At the r²SCAN level, theta-MnN in I4/mmm (-3% uniaxial strain along [110]) shows a mean atomic volume of 9.1 Å^3/atom. According to SevenNet-0 (machine-learned potential), BaTiAs2 in P63/mmc (+2.4% biaxial strain in the (0001) plane) has a mean atomic volume of 26.3 Å^3/atom. At the PBEsol level, Nb2WAu2 in I4/mmm shows a basal-plane resistivity scaling figure of merit (ρ0λ) of 20.43 10⁻¹⁶ Ω m², a ρλ along the c-axis of 14.23 10⁻¹⁶ Ω m², a Poisson's ratio νH in the Hill approximation of 0.340, a polycrystalline P-wave velocity of 4.659 km/s, a transverse sound velocity vt of the polycrystalline aggregate of 2.294 km/s and a ΘD (elastic) of 299.4 K. At the r²SCAN level, NaLiTe in P42/mmc shows a directional harmonic mean hole mass ⟨1/mh*⟩⁻¹ of 0.639 m_0. According to r²SCAN, Rb2TlPO4 in Imm2 has a mean atomic volume of 18.9 Å^3/atom. At the HSE06 level, Pt2Ni2CuRu3 in Fmmm (-2% equibiaxial strain in (001)) shows a calculated band gap of 0.00 eV. At the MS-PBEl level, BaCaN4 in C2 (-2% biaxial strain in the (001) plane) shows a mean atomic volume of 15.7 Å^3/atom. According to PBEsol+D3(BJ), GeSiC2 in P-4m2 (+2.4% equibiaxial strain in (001)) has a mean atomic volume of 11.3 Å^3/atom. According to r²SCAN, LuInO3 in P21/m (at the lattice parameters of LuYO3) has a calculated band gap of 1.80 eV. At the r²SCAN level, CaCu2SiP in I4mm shows an electronic DOS in a window of about ±0.2 eV centered on the Fermi energy of 0.195 states/eV per atom, a direction-averaged Drude plasma frequency of 4.745 eV, an ωp (basal plane) of 4.919 eV, a c-axis Drude plasma frequency of 4.376 eV, a (ρλ)_avg over directions of 18.60 10⁻¹⁶ Ω m² and a basal-plane resistivity scaling figure of merit (ρ0λ) of 18.07 10⁻¹⁶ Ω m². According to HSE06, Ir2CuZn in P4mm has an electronic DOS in a window of about ±0.2 eV centered on the Fermi energy of 0.458 states/eV per atom, an average electron speed at the Fermi level of 5.022 10⁵ m/s, a Hill shear modulus of 100.5 GPa, an isotropic Young's modulus in the Voigt–Reuss–Hill (VRH) scheme of 257.6 GPa, an elastic constant C11 of 416.9 GPa and an elastic constant C12 of 101.5 GPa. According to PBEsol, SrCuSn3 in I4mm has a mean atomic volume of 25.2 Å^3/atom. At the r²SCAN+SOC level, Sc2In3N5 in Imm2 shows an electron band mass of 0.27 m_0. At the PET-OMat-S (machine-learned potential) level, TlAgCd2F4Cl2 in I4mm (at 1 gigapascals) (remark: doubtful: it relaxed to a cell whose proportions differ from the given one's by over 8%) shows a frequency of the lowest Γ-point optical mode (negative values denote imaginary frequencies) of -45.78 cm⁻¹. According to vdW-DF-cx, La2SbTe in R3m has a formation energy from the elements of -1.40 eV per atom. According to MACE-MPA-0 (machine-learned potential), Sr4Zr3PbO12 in Im-3m (remark: without LO-TO splitting) has a highest Γ-point phonon frequency of 755 cm⁻¹.